Calculated properties

alpha-quartz SiO2 [P3221], interstitial K, charge 0, spin 1/2, about C1 symmetry, nucleus: K with 7 O at 2.40 to 2.76 Å, part of the defect, 2.93 Å from the atom with the most spin by DD-PBE0 on HSE06 geometries (remark: this charge is never the stable one; the isotropic part lacks core polarization) => isotropic ³⁹K hyperfine coupling a 2.03 MHz, axial ³⁹K hyperfine coupling b (A∥ = a + 2b) 0.10 MHz